## Cd4ZnSe2Te3 in No. 44
BEEF-vdW results
remark: doubtful: it includes the strain energy of another functional's geometry
formation energy: -0.5 eV atom⁻¹

## orthorhombic CaGeO3 perovskite(100) surface, d_slab = 8.0 Å
HSE06 results
valence band maximum below the vacuum level: 7.3 eV